We ran scalar-relativistic r2SCAN on an isolated pair of neutral Ne and P atoms (lowest electronic state found, head-on collision, by centre-of-mass energy) (remark: not checked against measurements) and found that its r_min(E = 1000 eV) is 0.3496 angstrom and its r_min(E = 3000 eV) is 0.2146 angstrom.
When an O atom (of a hydroxyl; neighbours In at 2.13 Å (which has 4 O), In at 2.39 Å (6 O), In at 2.57 Å (6 O); H at 0.968 Å; 0.97 Å from the defect) at interstitial H (charge +1; as a hydroxyl; nearest metals In at 2.6 Å, In at 2.8 Å, In at 2.8 Å, In at 3.0 Å and Ga at 3.1 Å) in amorphous multicomponent oxide with In, Ga and Zn cations in a mole ratio of 2:1:1 is calculated with r2SCAN meta-GGA (remark: not checked against measurements; a learned potential made the glass; without the cell's charged background, about 0.2 eV higher per unit of positive charge; with the core hole its sign may differ), the initial-state O 1s core-level binding energy shift relative to the O average in the defect-free film is 1.19 eV and the initial-state O 1s core-level binding energy shift relative to the same atom in the defect-free structure is 1.52 eV.
When the reaction Hf(NMe2)4 → C8H23HfN4* + H* (by C-H scission; Hf(NMe2)4 = tetrakis(dimethylamido)hafnium) at a full inhibitor layer of acetic acid (bound by AcOH + OH* → C2H3O2* + H2O; 3.8 per nm²) on model ruthenium native oxide, disordered RuO2 on Ru(0001), OH density 3.8 per nm² (1.57 nm² supercell) is calculated with r2SCAN+rVV10 (remark: not checked against measurements; a product has no bond to the surface, and might desorb; one patch of a glass that a learned potential made), the ΔE_rxn (separated reactants → adsorbed products) is -0.97 eV.
We ran harmonic transition-state theory on RPBE//rev-vdW-DF2 on SiClN(C(CH3)(NCH3))(CH3)* → Me-amd* + SiCl* on the Ru/Si-terminated (110) surface of CsCl-type RuSi (Me-amd: N,N'-dimethylacetamidinate) and found that its log₁₀ of the forward rate constant kf (s⁻¹) at 200 °C is 5.9, its log₁₀ of the forward rate constant kf (s⁻¹) at 300 °C is 7.1, its log₁₀ of the forward rate constant kf (s⁻¹) at 400 °C is 7.9 and its log₁₀(k_−1/s⁻¹), reverse step, per site with θ = 1 for each reacting adsorbate, T = 300 °C is 9.8.
We ran HSE06 (partly with r2SCAN force constants) + T-matrix and Boltzmann transport on a F_O center in wurtzite beryllium oxide (BTE-RTA, T = 300 K, q = +1, n_def = 1e20 cm⁻³, carrier-phonon scattering not included) (remark: the same calculation in r2SCAN missed its lab check on dopants that give free carriers; the defect's scattering is probably a little low) and found that its upper cutoff frequency for 50% of the cumulative phonon thermal conductivity is 9.3 THz and its phonon mean free path at 50% cumulative thermal conductivity is 63 nm.
When the gas-phase ion-pair formation e⁻ + PO2(OH) → PO2⁺ + OH⁻ + e⁻ is calculated with PBE0-D3(BJ)//ωB97X-D3(BJ) (remark: not checked against measurements), the 0 K thermochemical threshold energy is 13.77 eV.
We ran r2SCAN-D4/SMD//B3LYP-D4 with no outer waters and a literature proton hydration energy on the formation of neutral [Zn(HO2)(OH)(H2O)3] plus H2O and H⁺ from the [Zn(HO2)(H2O)5]⁺ cation in water (ligand, in any protonation state: peroxide) (remark: the same calculation in ωB97M-V/SMD missed its lab check; the method's mean absolute error on like measurements is 4.0 log units) and found that its negative base-10 logarithm of the acid dissociation constant at 25 °C is 9.0.
When a H_i center in titanium diboride (P6/mmm, No. 191) (most stable position, H coordination: 1 B + 3 Ti, H source: H2(g)) is calculated with RPBE on rescaled r2SCAN geometries (remark: not checked against measurements), the solution energy E_sol excluding zero-point energy is 1.59 eV and the E_sol incl. r2SCAN ZPE is 1.70 eV.
When the gas-phase dissociative ionization e⁻ + ZrF(NMe2) → ZrF + NMe2⁺ + 2 e⁻ is calculated with ωB97M-V//ωB97X-D3(BJ) (remark: not checked against measurements; a ground state's spin is unsure; the ion is taken intact, though it has a lower isomer), the 0 K thermochemical threshold energy is 12.49 eV.
We ran r2SCAN+rVV10 on rescaled rev-vdW-DF2 geometries on a substitutional Cu atom in the top layer of Mo(100) (remark: the same calculation in rev-vdW-DF2 missed its lab check on pure metals; run without spin, though it may be magnetic) and found that its substitution energy of Cu for Mo relative to bulk Cu and bulk Mo is -0.47 eV and its ΔE_seg (this site minus the equivalent site at 4.6 Å depth) is -1.87 eV.
When [Ni(H2O)6]²⁺ + C3H6NO3⁻ = [Ni(C3H6NO3)(H2O)4]⁺ + 2 H2O (aqueous) (ligand, in any protonation state: L-serinate) is calculated with ωB97M-V/C-PCM//B3LYP-D4 with no outer waters (remark: the same calculation in ωB97M-V/SMD missed its lab check), the log K for binding at 25 °C is 18.8.
We ran ωB97X-D3(BJ) on gaseous GaMe(SiMe3)⁻ (singlet, anion of: methyl(trimethylsilyl)gallium) and found that its Ga–C interatomic distance (central atom to ligand) is 2.093 angstrom, its R_Ga–Si is 2.533 angstrom and its bond angle ∠(C–Ga–Si) is 91 deg.
We ran r2SCAN+rVV10 on an isolated Mo adatom on Cu(100) with 25% In in the top layer (remark: this method missed its lab check on metal adatoms; the adatom is metastable, as it's lower once it enters or rearranges the surface; the adatom is partly embedded, or the surface buckles under it; functionals disagree on its spin; the added element's arrangement is assumed) and found that its adsorption energy relative to the free atom (negative = bound) is -2.547 eV.
When a Ga atom (neighbours O at 1.82, 1.84 and 1.88 Å; nearest metal Ga at 2.74 Å; 1.58 Å from the defect) with the most spin in its sphere at an O vacancy (charge +1; the missing O was bonded to 3 Ga; nearest metals Ga at 1.6 Å, Ga at 1.9 Å, Ga at 2.1 Å, Zn at 3.2 Å and Ga at 3.2 Å) in amorphous Ga-Zn-O with Ga:Zn = 2:1 is calculated with r2SCAN meta-GGA (remark: not checked against measurements; a learned potential made the glass; this method's Ga and In couplings were 30 to 70% too small in two measured radicals; the isotropic part lacks core polarization; this form is never the stable one in HSE06), the A_iso(⁶⁹Ga) is 1323 MHz, the ⁶⁹Ga principal hyperfine coupling (smallest in magnitude) is 1267 MHz, the intermediate-magnitude principal value of the ⁶⁹Ga hyperfine tensor is 1270 MHz and the gallium-69 principal hyperfine parameter A of largest magnitude is 1430 MHz.
When an O atom (bonded to 2 Ga and 2 Zn; 3.59 Å from the defect) at interstitial H (charge +1; as a hydroxyl; nearest metals Zn at 2.6 Å, Zn at 2.7 Å, Zn at 2.8 Å, Zn at 3.0 Å and Zn at 3.0 Å) in amorphous Ga-Zn oxide (Ga:Zn = 1:5) is calculated with HSE06 on r2SCAN geometries (remark: such values missed their lab check; a learned potential made the glass; includes a lasting rearrangement of the glass), the ¹⁷O quadrupole coupling constant (C_Q) is -1.31 MHz.
We ran transition-state theory on r2SCAN+rVV10 on the reaction [C4H9S]* + HfCl4 → Cl* + [C4H9S]HfCl3 at a full inhibitor layer of butanethiol (bound by BuSH + OH* → C4H9S* + H2O; 3.1 per nm²) on OH-terminated amorphous Ta2O5 (4.7 OH nm⁻²) (at a gas pressure of 10 Pa, in a 1.27 nm² simulation cell) (remark: not checked against measurements; a lower path may exist; from a constrained structure, not a true saddle; in the adsorbed product the ligand only bridges to the surface; one patch of a glass that a learned potential made; the product can fall back, so it assumes a further step that takes 1 s; the products lie above the transition state; the slab has a lower form; the top may be a constrained point on the way into the layer; with estimated vibrations) and found that its log10(r_net / s⁻¹) per site at 150 °C, competing reactions neglected is -7.2, its log10(r_net / s⁻¹) per site at 250 °C, competing reactions neglected is -2.4 and its log10(r_net / s⁻¹) per site at 350 °C, competing reactions neglected is 0.2.
We ran DD-r2SCAN on the H_i–V_Ga complex in α-gallium nitride (M_tot = 1 μ_B at q = +1, M_tot = 2 μ_B at q = 0) (remark: the spin is unsure; may be a broken-symmetry spin state; such barriers missed their lab check, and real ones can be far lower) and found that its Marcus activation energy for hole capture by the defect in charge state 0 is 0.06 eV.
We ran r2SCAN-D4//ωB97X-D3(BJ) on the reaction C2F2(g) → C2F(g) + F(g) (parent molecule: difluoroacetylene) (remark: not checked against measurements) and found that its bond dissociation energy (BDE) at 0 K is 5.21 eV.
We ran r2SCAN meta-GGA on an O atom (bonded to 1 Ga and 3 Zn; 3.41 Å from the defect) at interstitial H (charge +1; as a hydroxyl; nearest metals Zn at 2.3 Å, Ga at 2.4 Å, Ga at 2.7 Å, Zn at 2.8 Å and Zn at 3.2 Å) in amorphous multicomponent oxide with In, Ga and Zn cations in a mole ratio of 1:1:4 (remark: such values missed their lab check; a learned potential made the glass; includes a lasting rearrangement of the glass) and found that its ¹⁷O quadrupole coupling constant (C_Q) is -2.75 MHz and its quadrupolar asymmetry parameter ηQ is 0.15.
When a surface Ga atom (bonded to 4 O, and to N of the adsorbate; 2.0 Å below the adsorbate-free surface's top heavy atom) beside intact adsorbed Sn(NMe2)4 on bare, unpassivated amorphous InGaZnO4 (0.86 nm⁻² coverage) is calculated with r2SCAN on r2SCAN+rVV10 geometries (remark: one small patch, and a learned potential made the glass), the atoms-in-molecules (AIM) charge on Ga in the ground state is 1.90 e and the final-state partial charge on Ga from Bader analysis, including the charge of the core hole is 2.27 e.
We ran binary-encounter-Bethe (BEB) theory on Hartree-Fock orbitals with an ωB97M-V threshold on gaseous CoEt(CO)3 (name: tricarbonyl(ethyl)cobalt) (remark: not checked against measurements; its ionization threshold is unsure; Hartree-Fock's electronic state may differ from DFT's) and found that its electron-impact total ionization cross section (TICS) at 8 eV is 0.0787 Å², its electron-impact total ionization cross section (TICS) at 10 eV is 0.464 Å², its electron-impact total ionization cross section (TICS) at 12 eV is 0.919 Å², its electron-impact total ionization cross section (TICS) at 15 eV is 1.74 Å², its electron-impact total ionization cross section (TICS) at 20 eV is 3.89 Å² and its electron-impact total ionization cross section (TICS) at 30 eV is 8.62 Å².
When MoO2Cl2 + H2O2 → MoO2(OOH)Cl + HCl (gas-phase protonolysis) is calculated with CCSD(T)//ωB97X-D3(BJ) (remark: the same calculation in ωB97M-V missed its lab check on activation energies; its basis overbinds saddles with such heavy atoms, so the barrier is probably too low), the enthalpy of the singlet transition state relative to the separated reactants at 298 K is 37.6 kJ/mol.
We ran optB88-vdW//rev-vdW-DF2 on the reaction CCO* → CO* + C* on Ir(111) precovered with 3.9 CO per nm² (1.03 nm² cell) (remark: the same calculation in rev-vdW-DF2 missed its lab check on clean surfaces' barriers) and found that its Ea from the adsorbed reactant is 0.71 eV, its reverse barrier height, Eb,rev, from products at infinite separation on the surface is 1.19 eV and its ΔETS relative to the clean surface (gas-phase reference for both) is 0.34 eV.
We ran r2SCAN meta-GGA on an In atom (neighbours O at 2.09, 2.20, 2.21, 2.21, 2.25 and 2.27 Å; nearest metal Zn at 3.03 Å; 3.64 Å from the defect) at an O vacancy (charge +1; the missing O was bonded to 2 In and 2 Zn; nearest metals Zn at 2.0 Å, In at 2.0 Å, In at 2.4 Å, Zn at 2.8 Å and In at 3.4 Å) in amorphous multicomponent oxide with In, Ga and Zn cations in a mole ratio of 2:1:3 (remark: not checked against measurements; a learned potential made the glass; it may ionize in a larger cell; this method's Ga and In couplings were 30 to 70% too small in two measured radicals; the isotropic part lacks core polarization; this form is never the stable one in HSE06) and found that its isotropic hyperfine parameter a for In-115 is 117 MHz, its principal hyperfine parameter Aii of ¹¹⁵In (smallest in magnitude) is 116 MHz, its intermediate-magnitude principal value of the ¹¹⁵In hyperfine tensor is 117 MHz and its ¹¹⁵In hyperfine interaction along the principal axis of strongest coupling is 118 MHz.
We ran RPBE on interstitial B in NiSi (Pnma) (remark: not checked against measurements) and found that its ΔEf relative to the most stable B site (Ni-rich limit set by E_f = 0 for a native defect) is 1.66 eV, its ΔEf relative to the most stable B site (Si-rich limit set by E_f = 0 for a native defect) is 0.94 eV and its ΔEf relative to the most stable B site (midpoint chemical potentials) is 0.72 eV.
We ran rev-vdW-DF2//r2SCAN+rVV10 on acetylacetone (enol) adsorbed on methylated amorphous SiO2 as a model for SiOCH, with 2.8 Si–CH3 nm⁻² and 1.4 OH nm⁻² (1.45 nm² supercell) (remark: not checked against measurements; one patch of a glass that a learned potential made; the slab may have a lower form) and found that its energy change on adsorption of the intact molecule (negative if bound) is -0.79 eV.
When the reaction PO⁺(g) → P⁺(g) + O(g) is calculated with ωB97M-V//ωB97X-D3(BJ) (remark: not checked against measurements), the dissociation energy at 0 K is 8.18 eV.
We ran r2SCAN+rVV10//rev-vdW-DF2 on the reaction Ti(N(CH3)2)3(Cp)* + H* → Ti(N(CH3)2)3* + CpH* on Al-terminated Al3Ti(110) (remark: the same calculation in rev-vdW-DF2 missed its lab check; may include the slab's own magnetism; only an estimate, as no saddle converged) and found that its barrier height from the separately adsorbed reactants is 1.65 eV.
When the N_C–As_C complex in cubic diamond (carbon) (ground-state structure at each charge state q) is calculated with HSE06 hybrid DFT, the minimum principal component of the elastic dipole tensor for q = 0 (positive = expansive) is 10.0 eV, the middle principal value of the elastic dipole tensor Pij at q = 0 (positive = expands the crystal) is 32.4 eV and the maximum eigenvalue of the elastic dipole tensor Pij for q = 0 (positive = expansive) is 65.0 eV.
When the Ti_Si–C_Si complex in 4H-silicon carbide (4H polytype, charge 0, C1 symmetry, local vibrational mode: the highest of 5 found about its light atoms, mostly of atoms other than the defect's C, in a phonon gap) is calculated with HSE06 at r2SCAN's lattice (remark: its lab check passed, but had no case like this; the defect has a further local mode, which wasn't calculated), the mode frequency (harmonic) is 735 cm⁻¹.
When the aqueous conversion of [ZrF(OH)3(H2O)2] (distorted octahedral, singlet) to [ZrF(OH)3(H2O)3] (pentagonal bipyramidal, singlet) (mass-balanced with liquid-phase water) is calculated with ωB97M-V/SMD//B3LYP-D4 with no outer waters (remark: not checked against measurements), the standard Gibbs energy difference (products − reactants) at 25 °C is 28.7 kJ/mol.
We ran RPBE ΔSCF on r2SCAN+rVV10 geometries on a Cl atom (in ClMoO2; bonded to Mo) of reacted MoO2Cl2 (split into ClMoO2 (on O and Ru) and Cl (on Ru)) on O-precovered Ru(0001) (0.25 ML, hcp sites, 2×2) (0.99 nm⁻² coverage) (remark: not checked against measurements; other products may be lower) and found that its Cl 2p3/2 binding energy shift relative to Cl bonded to Mo in gas-phase MoO2Cl2 (work function of the adsorbate-free surface added) is -3.01 eV.